Calculated properties

According to harmonic transition-state theory on RPBE//rev-vdW-DF2, the dissociation of adsorbed CH3CH(CH3)CHC(CH3)CH3 into adsorbed CH3C(CH3)CHC(CH3)CH3 and H on Ru(10-11) (remark: the reactant is unbound in this method, so this means little) has a log10 of the forward rate constant in s⁻¹ (200 °C) of 9.4, a log10 of the forward rate constant in s⁻¹ (300 °C) of 10.0 and a log10 of the forward rate constant in s⁻¹ (400 °C) of 10.4. According to harmonic transition-state theory on optB88-vdW//rev-vdW-DF2, the decomposition of surface-bound CH4 to surface-bound CH3 and H on Mo(321) with 5.4 coadsorbed C atoms per nm² (periodic surface cell of 1.11 square nanometres) (remark: the same calculation in rev-vdW-DF2 missed its lab check on clean surfaces' barriers; the surface itself rearranges; the layer rearranges into a lower form than its reference; the layer has a lower arrangement that the search missed; counts from the reactant's rearranged layer) has a log10 of the forward rate constant in s⁻¹ (200 °C) of 9.0, a log10 of the forward rate constant in s⁻¹ (300 °C) of 9.7, a log10 of the forward rate constant in s⁻¹ (400 °C) of 10.1 and a log10 of the backward rate constant in s⁻¹ (300 °C, per site at unit coverages) of -0.5.